DFT results

r2SCAN+rVV10 run on α-cristobalite SiO2(101) with 4.9 Q³ silanols/nm², surface O atom (bonded to Si, and to Ga of the adsorbate; 0.4 Å below the adsorbate-free surface's top heavy atom) beside the adsorbed product of the step O-GaEt2* + NH3 → O-GaEt(NH2)* + C2H6 (earlier: GaEt3 binds at O-H and loses Et as C2H6), adsorbed at an areal density of 0.61/nm² (remark: the product may have lower forms) finished: bond distance R(O–Si) = 1.60 Å, O(surface)-Ga(adsorbate) bond distance = 1.85 Å
r2SCAN+rVV10 run on Si(100)(2×1) with 0.5 ML OH and 0.5 ML H paired on each dimer, with OH confined to one side of the row, O atom (bonded to 2 Si of the surface) of reacted SOCl2 (split into Cl2S (with no bond to the surface) and O (on Si)), adsorbed at an areal density of 0.85/nm² (remark: the surface is metastable, as it has a lower form; other products may be lower) finished: O–Si bond length to the surface = 1.65 Å, height relative to the topmost heavy atom of the surface before adsorption = -0.9 Å